First-principles data

Calculations on Mo2O5Zr [Pmmn] with r2SCAN yield a ΔH_f of -2.4 eV/atom.
Calculations on LaO6TaTc [P1] with HSE06 yield a calculated E_g^dir of 2.21 eV.
With r2SCAN+rVV10, we obtain for Cu5S4Te [Pc] an average volume per atom of 18 A^3/atom.
Calculations on the (110) face of Cu3Fe4O12Sm [Im-3] with r2SCAN+U (remark: may be polar) yield a surface formation energy of 1.4 J/m^2.
With r2SCAN+U, we obtain for BF6Ni [P-1] a highest magnetic moment on any atom of 1.03 μ_B, a net magnetization of 0.00 T and a FM stabilisation energy against the most favourable competing order of -1 meV per magnetic atom.
With r2SCAN+rVV10, we obtain for BiInNb3 [P-6m2] an average volume per atom of 22 A^3/atom.
Calculations on Be2SiON2 [C2] with r2SCAN yield a net spin moment of 0.0 μB per atom.
With r2SCAN+rVV10, we obtain for Nb2O7Si [C2/c] a ΔH_f of -2.9 eV/atom.
With r2SCAN, we obtain for half-Heusler NbRuSb [F-43m] a density ρ of 8.97 g/cm^3, an energy relative to competing phases of -215 meV/atom and an atomisation energy per atom of 5.62 eV/atom.
With r2SCAN+U, we obtain for CoTiO4 [I41md] a ΔH_f of -2.0 eV/atom.
Calculations on AgGa3HgSb4 [P-43m] with r2SCAN+rVV10 yield a density ρ of 6.52 g/cm^3, an energy relative to competing phases of 175 meV/atom, an atomisation energy per atom of 2.65 eV/atom and a N(E_F) of 0.12 per eV per atom.
Calculations on CdHf2O6Sr [Cmcm] with G₀W₀@r2SCAN yield a calculated E_g,dir − E_g (G0W0, no excitonic effects) of 0.00 eV.